* Sc6Ni15Si7 (space group #160): r²SCAN (remark: the magnetic order is undecided) magnetization M 0.02 μB per atom